DFT results

DFT-LDA gives ReVMo2S8 in Pmm2, orthorhombic (biaxially strained by +3% in the (010) plane) a density of states within about 0.4 eV of the Fermi level of 0.356 states/eV per atom, an energy relative to the unstrained cell of 21.00 meV/atom and a mean in-plane stress, positive in tension of 6.806 GPa.

GGA-PBEsol gives TaNbN2 in P-6m2, hexagonal (P-6m2 ordering, 25% unlike pairs) a density of states within about 0.4 eV of the Fermi level of 0.119 states/eV per atom.

BLYP gives CuCoFe2 in Pmmm, orthorhombic a density of states within about 0.4 eV of the Fermi level of 0.980 states/eV per atom, a spin polarisation near the Fermi level of -31.07 % and a largest spin moment on one atom of 2.493 μB.

r²SCAN gives NbZr2HfO8 in P-4m2, tetragonal (biaxially strained by +1.5% in the (001) plane) (remark: doubtful: the average over energy may be far from the value at the Fermi level itself, and can even change the other way) a density of states within about 0.4 eV of the Fermi level of 0.246 states/eV per atom.